DFT results

| Compound | System | Method | Remark | Result |
|---|---|---|---|---|
| clean NiSi(010) (Pnma setting, b the shortest axis) | surface Si atom (bonded to 4 Ni and Si, and to N of the adsorbate; 0.2 Å above the adsorbate-free surface's top heavy atom) beside intact adsorbed SiMe3(NHSiMe3), θ = 0.44 nm⁻² | r²SCAN ΔSCF on r²SCAN+rVV10 geometries | its lab check passed, but had no case like this; the thin slab distorts; the surface is metastable, as it has a lower form; at best metastable, as a reacted form is lower | EB(Si 2p3/2) (EF = 0, calibrated to one experimental line) 99.98 eV; Si 2p3/2 BE shift from the substrate signal 0.42 eV; initial-state contribution to the substrate-referenced silicon 2p3/2 binding-energy shift 0.41 eV; screening component of the substrate-referenced silicon 2p3/2 binding-energy shift 0.01 eV |
| hydroxylated α-quartz SiO2(0001) (9.7 geminal OH/nm²) | surface Si atom (bonded to 4 O, and to C of the adsorbate; 0.9 Å below the adsorbate-free surface's top heavy atom) beside intact adsorbed CH2, θ = 0.70 nm⁻² | PBEsol ΔSCF on r²SCAN+rVV10 geometries | its lab check passed, but had no case like this; at best metastable, as a reacted form is lower | EB(Si 2p3/2) (adsorbate-free surface E_vac = 0, calibrated to one experimental line) 107.78 eV; Si 2p3/2 BE shift from the substrate signal -0.66 eV |
| bare β-Si3N4(0001) | surface Si atom (bonded to 3 N, and to F of the adsorbate; 0.2 Å below the adsorbate-free surface's top heavy atom; one of 3 alike) beside reacted NF3 (split into N (on N) and 3 × F (on Si)), coverage 0.67 per nm² | HSE06 ΔSCF on r²SCAN+rVV10 geometries | its lab check passed, but had no case like this; the surface is metastable, as it has a lower form; other products may be lower | EB(Si 2p3/2) (adsorbate-free surface E_vac = 0, calibrated to one experimental line) 107.37 eV; Si 2p3/2 BE shift from the substrate signal 0.56 eV |
| clean Si0.5Ge0.5(100)-p(2×2) with buckled dimers | Si atom (in Cl5Si2; bonded to 2 Cl and Si, and to Ge of the surface) of reacted Si2Cl6 (split into Cl5Si2 (on Ge) and Cl (on Si)), θ = 0.82 nm⁻² | PBEsol ΔSCF on r²SCAN+rVV10 geometries | its lab check passed, but had no case like this; one random arrangement of the alloy; other products may be lower | EB(Si 2p3/2) (adsorbate-free surface E_vac = 0, calibrated to one experimental line) 106.54 eV; Si 2p3/2 BE shift from the substrate signal 2.25 eV |
| dimerized Si(100) (2×1) with a monolayer of Br, one on each dimer atom | surface Si atom (bonded to 3 Si, and to C of the adsorbate; 2.0 Å below the adsorbate-free surface's top heavy atom) beside reacted AlMe3 (split into C2H6AlBr (with Br from the slab, with no bond to the surface) and CH3 (on Si)), θ = 0.85 nm⁻² | r²SCAN ΔSCF on r²SCAN+rVV10 geometries | its lab check passed, but had no case like this; other products may be lower | EB(Si 2p3/2) (adsorbate-free surface E_vac = 0, calibrated to one experimental line) 104.88 eV; Si 2p3/2 BE shift from the substrate signal 0.20 eV; initial-state contribution to the substrate-referenced silicon 2p3/2 binding-energy shift 0.00 eV; screening component of the substrate-referenced silicon 2p3/2 binding-energy shift 0.20 eV |